First-principles data

Mo4Y2O15 (space group P2_1/c), Ca at the Y position by the study of a defect (r²SCAN, against HSE06's band edges, with one trapped carrier's self-interaction removed) -> defect's formation energy in mid-gap, under the growth that favours it 1.25 eV